## AlH(CH3)Cl on the Al-terminated (110) surface of Al3Ta
rev-vdW-DF2 results
remark: this method missed its lab check on binding energies
ΔG of adsorption at 200 °C and a pressure of 10 Pa, harmonic adsorbate model: -0.65 eV
ΔG of adsorption at 300 °C and a pressure of 10 Pa, harmonic adsorbate model: -0.38 eV
ΔG of adsorption at 400 °C and a pressure of 10 Pa, harmonic adsorbate model: -0.11 eV

## AlH2(CH3) adsorbed on Al-terminated γ-TiAl(110)
optB88-vdW//rev-vdW-DF2 results
remark: the same calculation in rev-vdW-DF2 missed its lab check on binding energies
ΔG of adsorption at 200 °C and a pressure of 10 Pa, harmonic adsorbate model: -0.65 eV
ΔG of adsorption at 300 °C and a pressure of 10 Pa, harmonic adsorbate model: -0.39 eV
ΔG of adsorption at 400 °C and a pressure of 10 Pa, harmonic adsorbate model: -0.14 eV